Calculated properties

At the DFT-r2SCAN level, a Si dangling bond with three O back-bonds plus an added S atom near the interface between SiO₂ and Si(110) (distance from interface 2 into the amorphous SiO₂: 4.3 Å) (remark: one site in one model; the site was built around H, so may be tight; a lower structure may be missing; not checked against measurements) shows a passivation reaction energy (negative if exothermic) exchanging atoms with orthorhombic S8 (Fermi level at mid-gap of Si) of -0.62 eV and a passivation energy E_pass (H₂S in, H₂ out, negative = exothermic) at midgap Fermi level of Si of -0.34 eV.
At the DFT-r2SCAN level, near-interface Si dangling bond (back-bonds: 2 Si, 1 O) + S, HfO₂/SiO₂/Si(001) (0.6 Å deep in Si, interface 1, top SiO₂/Si(001) interface) (remark: one site in one model; the site was built around H, so may be tight; a lower structure may be missing; not checked against measurements) shows a passivation reaction energy (negative if exothermic) exchanging atoms with orthorhombic S8 (Fermi level at mid-gap of Si) of -0.94 eV and a passivation energy E_pass (H₂S in, H₂ out, negative = exothermic) at midgap Fermi level of Si of -0.65 eV.
According to HISS, a regular Si-Si bond with added S near the interface of SiO₂ on Si₀.₅Ge₀.₅(001) strained to Si (1.6 Å from interface 1 on the Si₀.₅Ge₀.₅ side) (remark: one site in one model; not checked against measurements) has a passivation reaction energy (negative if exothermic) exchanging atoms with orthorhombic S8 (Fermi level at mid-gap of Si0.5Ge0.5) of -0.83 eV and a passivation reaction energy (negative if exothermic) from H2S, releasing H2 (Fermi level at mid-gap of Si0.5Ge0.5) of -0.33 eV.
According to HISS, a Si dangling bond (backed by three Si) with added S near the interface of HfO2 on Si(001) (0.6 Å into the Si from interface 1, the upper (001) face of Si against HfO2) (remark: one site in one model; the site was built around H, so may be tight; a lower structure may be missing; the passivant also bonds to other atoms; the defect moves or rebonds away from this site; not checked against measurements) has a passivation reaction energy (negative if exothermic) exchanging atoms with orthorhombic S8 (Fermi level at mid-gap of Si) of -1.25 eV and a passivation energy E_pass (H₂S in, H₂ out, negative = exothermic) at midgap Fermi level of Si of -0.75 eV.
At the HISS level, oxygen vacancy with incorporated sulfur near the interface between amorphous HfO₂ and the amorphous In₂O₃ beneath it (distance from interface 1 into the amorphous In₂O₃: 2.4 Å) (remark: one site in one model; a lower structure may be missing; the passivant doesn't stay bonded at the defect; a nearby site is lower; a lower state of another sort isn't counted; includes a wider rearrangement of the stack; not checked against measurements) shows a reaction energy of passivation against elemental orthorhombic S₈ (negative if exothermic), EF at gap center of a-In₂O₃ of -4.07 eV and an energy change on passivating with H₂S and liberating H₂ (negative if exothermic), EF at mid-gap of amorphous In₂O₃ of -3.57 eV.
According to HISS, a Si dangling bond (backed by two Si and one Ge, a model of the Pb1 centre) with added S near the interface of SiO2 on Si0.75Ge0.25(001) strained to Si (1.0 Å into the Si0.75Ge0.25 from interface 1) (remark: one site in one model; the site was built around H, so may be tight; a lower structure may be missing; the passivant also bonds to other atoms; its rebonding leaves an atom further out short of a bond; its depth differs with its charge; not checked against measurements) has a passivation reaction energy (negative if exothermic) exchanging atoms with orthorhombic S8 (Fermi level at mid-gap of Si0.75Ge0.25) of -1.44 eV and a passivation reaction energy (negative if exothermic) from H2S, releasing H2 (Fermi level at mid-gap of Si0.75Ge0.25) of -0.95 eV.